Computed values

formula & space group & theory & states at the Fermi level [per eV per atom] \\
\hline
ScHfAu & C2/m & r²SCAN & 0.74 \\